When WTiO4 (Imm2, no. 44) is calculated with DFT (r2SCAN), the density of states within about 0.2 eV of the Fermi energy is 0.283 states/eV per atom.
When a sheet of NiCrO4 (C2/m) (1 layer) is calculated with PBE+D3(BJ), the density of states within about 0.2 eV of the Fermi energy is 0.443 states/eV per atom, the spin polarization near the Fermi level is 93.98 % and the largest atomic spin magnetic moment is 1.866 Bohr magnetons.